DFT results

Task: estimate the r²SCAN result for CdMg2Se4Zn in Pmm2.
Answer: energy of formation -1.13 eV/atom

Task: estimate the PBEsol+D3(BJ) result for Ag2CaSe2 in P-3m1.
Answer: energy of formation -0.87 eV/atom

Q: What does LDA give for BiIZn in Cmcm?
A: The energy of formation is -0.37 eV/atom.

Task: estimate the RPA@r²SCAN result for BrCl2Na in R-3m (remark: doubtful: it includes the strain energy of another functional's geometry).
Answer: energy of formation -0.94 eV/atom

Task: estimate the LDA result for NbPtRhZn in I-4m2.
Answer: energy of formation -0.56 eV/atom

Q: What does vdW-DF-cx give for AlLiO6Si2 in C222 (remark: doubtful: it includes the strain energy of another functional's geometry)?
A: The energy of formation is -2.83 eV/atom.
Experimentally, Li2Al2Si4O12 (phase not stated) has a formation enthalpy of -6036.7 kJ/mol (298 K).

Q: What does HSE06 give for Cl6LaLi2Na in R3?
A: The energy of formation is -2.18 eV/atom.

Task: estimate the r²SCAN+D4 result for Ag4CdN2 in R-3m (remark: doubtful: it includes the strain energy of another functional's geometry).
Answer: energy of formation 0.85 eV/atom